vdW-DF-cx gives beta-silicon nitride(0001) surface (4.4 Å thick layer) an ionization energy of 5.83 eV. DFT-PBEsol gives a (11-20) film of TlPb (about 10 Å thick ({110} on the underlying cubic axes), with Sn for the outermost Pb) a calculated band gap of 0.00 eV. AM05 gives YLuO3(11-20) surface (P6_3/mmc, hexagonal) (7.3 Å thick layer) (remark: doubtful: it includes the strain energy of another functional's geometry) a surface energy of 1.24 J/m2. DFT (LDA) gives a sheet of ZrSnS2Se2 (P2/m) (2 layers) a work function of 6.26 eV. Stillinger-Weber (force field) predicts that Cd2HgSeTe2 (P3m1) has a lowest optical phonon at the zone centre (negative if imaginary) of 40.87 cm⁻¹. LAK predicts that MgCdAl3InS8 (R3m, rhombohedral) (remark: doubtful: it includes the strain energy of another functional's geometry) has an energy of formation of -1.19 eV/atom. GLLB-SC predicts that WMoTe4 (Cm) has a hole mass (harmonic mean over directions) of 1.501 m_e. SevenNet-0 (machine-learned potential) gives MnCoB2(100) surface (Pmn2_1, orthorhombic) (7.5 Å thick layer) a surface energy of 2.52 J/m2. HSE06+D3(BJ)-ATM predicts that monoclinic sodium hydroxide has a calculated widest gap near the Fermi level of 4.826 eV and a calculated gap between filled and empty levels of 4.826 eV. DFT-PBEsol predicts that a (001) slab of vanadium carbide (thickness ~8 Å, Ti replacing the outermost V atoms) has a density of states within about 0.2 eV of the Fermi level of 0.349 states/eV per atom. DFT-PBEsol predicts that ZnCd2Hg3S3Te3(010) surface (Cm, monoclinic) (13.0 Å thick layer) has an ionization energy of 5.27 eV. DFT-PBEsol predicts that Ti3GeN4O2 (P1) (remark: doubtful) has a hole mass (harmonic mean over directions) of 1.830 m_e.